First-principles data

Calculations on Al-site S at the [001] symmetric tilt Σ5 (310) boundary in the L1₂ intermetallic Al<sub>3</sub>Sc (substitutional at an Al site 1.9 Å from the GB plane, one solute per 1.06 nm²) with r2SCAN meta-GGA (remark: not checked against measurements) yield a segregation energy relative to a substitutional site in bulk Al<sub>3</sub>Sc (negative = favorable segregation) of -1.60 eV.

Calculations on Sc substituting for Al at the metastable form of the coincidence interface of Al3Sc(111) with N-terminated wurtzite AlN(000-1) (one antisite atom per 1.16 nm², matched at 4:13 surface cells, rotated by 13.9°, AlN strained by 3.2% and 3.2%) with DFT (PBEsol) (remark: not checked against measurements; an idealized interface, with no sites tried inside the AlN; the clean interface may be only metastable) yield a lowest segregation energy, referenced to a substitutional site in bulk Al<sub>3</sub>Sc (negative values favour segregation) of -1.84 eV.

With r2SCAN meta-GGA, we obtain for chlorine substituted for scandium at the coincidence interface of Al<sub>3</sub>Sc(111) and oxygen-terminated alpha-quartz SiO<sub>2</sub>(0001) (Sc-site substitutional solute 0.8 Å off the interface plane, 1 solute per 0.87 nm², 3:4 surface-cell ratio, 30° in-plane rotation, SiO<sub>2</sub> under 1.7% and 1.7% strain) (remark: not checked against measurements; an idealized interface, with no sites tried inside the SiO2; the partner has distorted; a lower structure may exist; the solute relaxes over 1 Å off that site) a segregation energy relative to a substitutional site in bulk Al<sub>3</sub>Sc (negative = favorable segregation) of -3.62 eV.

With r2SCAN meta-GGA, we obtain for Sc-for-Al substitution at the CSL interface of Al<sub>3</sub>Sc(111) and Ti-terminated TiN(111) (substituting for Al 3.6 Å from the interface plane, one antisite atom per 0.87 nm², matched at 1:4 surface cells, rotated by 0°, TiN strained by -3.4% and -3.4%) (remark: not checked against measurements; an idealized interface, with no sites tried inside the TiN) a segregation energy relative to a substitutional site in bulk Al<sub>3</sub>Sc (negative = favorable segregation) of -0.11 eV.